## PdNi, (001) film, ≈9-Å-thick layer, film plane {311} in the underlying cubic frame
r2SCAN results
average DOS within approximately ±0.2 eV of the Fermi level: 0.865 states/eV per atom
spin polarisation of the electronic states near the Fermi level: -69.00 %
largest single-site spin moment (m_max): 0.974 μB

## Be2Zn4SeTe5 (Cm, #8), neutral V_{Be} (next to 4 Te), 36-atom supercell, referenced to the pure elements
r2SCAN results
ΔE_f: 2.15 eV

## NiSb2 (Pa-3, #205), (001)-oriented surface, 9.3 Å thick layer
HSE12s results
average DOS within approximately ±0.2 eV of the Fermi level: 0.271 states/eV per atom

## MgSc3In (Cmcm)
vdW-DF-cx results
average DOS within approximately ±0.2 eV of the Fermi level: 1.232 states/eV per atom

## SrTl3, (111) film, approximately 8 Å thick, with Ba on the outermost Sr sites
LDA+SOC results
remark: doubtful: the k-mesh, or the interpolation on it, may be too coarse
average DOS within approximately ±0.2 eV of the Fermi level: 0.619 states/eV per atom

## A15 Ti3Au, Cd_{Au}, 1 of 16 replaced
LDA results
average DOS within approximately ±0.4 eV of the Fermi level: 1.108 states/eV per atom

## SnSb3Te6 (Cm), sheet, 2 layers
HSE06+D3(BJ) results
average DOS within approximately ±0.2 eV of the Fermi level: 0.284 states/eV per atom

## La2YNi (P4mm), (110) surface, 9.8 Å film
PET-OMat-S (machine-learned potential) results
specific surface energy: 0.61 J m-2

## Ba3CaLa2Nb2O12 (Pm, #6)
BLYP results
remark: doubtful: it includes the strain energy of another functional's geometry
formation energy per atom: -3.18 eV atom⁻¹

## ZrTe2 (C2/m), (010) surface, 7.7 Å film
optB88-vdW results
average DOS within approximately ±0.2 eV of the Fermi level: 0.617 states/eV per atom

## Sc3TiCo16Au4 (P-43m, #215)
PBEsol results
calculated electronic band gap: 0.00 eV

## Ag3SbS2Se2 (C2, #5), Br_{S}, 1 of 8 replaced
HSE06 results
remark: doubtful: it includes the strain energy of another functional's geometry
energy of substitution: 0.12 eV

## AuSn5P4 (I4/mmm), (110) surface, 11.1 Å film
r2SCAN results
average DOS within approximately ±0.2 eV of the Fermi level: 0.387 states/eV per atom

## Nb6PtGa (I4/mmm)
HSE06 results
average DOS within approximately ±0.2 eV of the Fermi level: 0.670 states/eV per atom

## Mg4PtSi2 (R-3m, #166), (11-20)-oriented surface, 8.8 Å thick layer
r²SCAN+SOC results
calculated electronic band gap: 0.00 eV

## LaCrAs2 (R-3m, #166), (11-20)-oriented surface, 8.0 Å thick layer
r²SCAN+rVV10 results
average DOS within approximately ±0.2 eV of the Fermi level: 0.305 states/eV per atom
spin polarisation of the electronic states near the Fermi level: 57.41 %
largest single-site spin moment (m_max): 3.374 μB